Computed values

| formula | space group | method | interband ε2 (0.5 eV) | interband ε2 (0.75 eV) | interband ε2 (1 eV) | interband ε2 (1.25 eV) | interband ε2 (1.5 eV) | interband ε2 (2 eV) |
|---|---|---|---|---|---|---|---|---|
| orthorhombic CuPdRhSc | Pmmm, orthorhombic | r2SCAN meta-GGA | 21 | 19 | 15 | 18 | 16 | 31 |